First-principles data

Hf₅Co₄Zn [No. 123]; DFT-PBEsol; C13: 121.8 GPa; C33: 183.2 GPa; C44: 55.34 GPa; highest spin magnetic moment among all atomic sites: 0.880 μB; Voigt-Reuss-Hill Poisson ratio ν_VRH: 0.351; longitudinal acoustic velocity (polycrystalline average): 4.173 km s⁻¹
IrNiCu2 [P4mm], (110) surface, 3.7 Å film; PBEsol+SOC (remark: doubtful: it includes the strain energy of another functional's geometry); surface energy γ: 2.42 J/m2
RhCo₂Al₃ [No. 123], neutral Rh-site vacancy, 24-atom host supercell; DFT (r2SCAN); DOS near E_F (about ±0.4 eV): 0.353 states/eV per atom; spin polarization ratio near the Fermi energy: 35.25 %; total spin magnetic moment of the cell: 2.704 μB; highest spin magnetic moment among all atomic sites: 0.508 μB
Sc8TeSe3 [Amm2]; DFT (r2SCAN); density ρ: 4.945 g cm⁻³; ⟨d_NN⟩: 2.803 Å; lattice constant a: 5.584 Å; b: 5.584 Å; c-axis length: 15.60 Å; average bond length from Te to its 9 closest atoms: 2.920 Å
As3Se2SCl3 [R3]; DFT (LDA); conduction-band effective mass: 0.32 m_e
SrIr4Ga2Ge4 [I-42m], (001) surface, 13.4 Å film; hybrid DFT (HSE06); calculated energy gap: 0.00 eV
GaAl₃As₂PBi [No. 8]; DFT (r2SCAN); V/N: 24.3 Å3/atom
RbPt2Se3 [R-3m]; DFT-PBEsol; V/N: 26.6 Å3/atom
LaTl₅Te₄(1 0 0) [No. 12], 9.9 Å thick layer; TASK; ionization potential (IP): 4.00 eV
Hf₃Zr₃Ti₂N₈ [No. 8]; rev-vdW-DF2; DOS near E_F (about ±0.4 eV): 0.366 states/eV per atom
La₂YScO₆ [No. 14]; DFT-PBEsol; density ρ: 6.015 g cm⁻³; ⟨d_NN⟩: 2.172 Å; lattice constant a: 5.737 Å; b: 5.920 Å; c-axis length: 10.02 Å; conventional-cell β: 124.6 deg
rock-salt chromium nitride, Ga replacing Cr, 1 of 16 replaced; optB86b-vdW (remark: not the ground state); DOS near E_F (about ±0.4 eV): 0.917 states/eV per atom; spin polarization ratio near the Fermi energy: 51.65 %; highest spin magnetic moment among all atomic sites: 2.013 μB
Ni₃Cu₃Al₂ [No. 160], Ag replacing Cu (next to 4 Al, 1 Cu and 3 Ni), 1 of 12 replaced; DFT (r2SCAN); substitution energy: 0.91 eV
Mg2Ge2PAs3 [C2]; PET-OMat-S (machine-learned potential); compression modulus: 53 GPa
ZrSn₂S₄Se₂ [No. 12], sheet, 1-layer; HSE06+D3; electron affinity (EA): 5.38 eV
Au3Sn2Bi [P21/m]; DFT (r2SCAN); DOS near E_F (about ±0.4 eV): 0.413 states/eV per atom